First-principles data

Crystal & Space group & Theory & Result & lab value \\
\hline
gamma-In2S3 & P-3m1 & hybrid DFT (HSE06) & theoretical least direct gap 1.96 eV & In2S3 (β, I41/amd): smallest direct gap 2.03 eV (300 K, optical) \\
+0.8%-strained Si(111) with a mixed 2:1 H/Br termination & - & LDA & grafting energy -0.264 eV per site; ionisation potential 5.18 eV; electron affinity 4.76 eV & - \\